DFT results

Ca3Zn2Ge4 (No. 12), (010) surface, film 8.4 angstroms in thickness
functional: WC
remark: doubtful: it includes the strain energy of another functional's geometry
γ_surf: 1.0 J/m²

Ge4Zn2O4Br3Cl (No. 1)
functional: r2SCAN+rVV10
D_calc: 4.900 g/cm3
mean nearest-neighbor separation: 2.145 Å
a: 6.093 Å
unit cell dimension b: 6.725 Å
unit cell dimension c: 6.992 Å
average distance d_avg from Cl to the 2 nearest atoms: 2.439 Å